Calculated properties

- Cu2MoO4 (C2/c), temperature: 300: r2SCAN+U lattice thermal conductivity along c at 300 K by the Boltzmann equation in r2SCAN+U 2.27 W/(m K)